First-principles data

Compound	Case	Method	Remark	Result
rock-salt AlN doped with 12.5 at.% B (cation basis)	zero stress, one Al42B6N48 special quasirandom structure (SQS)	r2SCAN+rVV10	-	average effective coordination number of Al 5.6; average bond distance of Al to its bonded neighbors 2.007 Å; average effective coordination number of B 3.0; average bond distance of B to its bonded neighbors 1.492 Å; average effective coordination number of N 4.0; average bond distance of N to its bonded neighbors 1.830 Å
perovskite SrTiO3 with 2 Ca for Sr in 8 formula units	one quasi-random cell, stress-free, space group Pmm2	r2SCAN+rVV10	not checked against measurements	effective CN of Sr atoms 10.7; Δr_max(Sr) from the ideal site 0.13 Å; average length of the bonds to titanium 1.947 Å; smallest nearest-neighbor distance around Ti 1.865 Å; effective CN of Ti atoms 5.8; Δr_max(Ti) from the ideal site 0.10 Å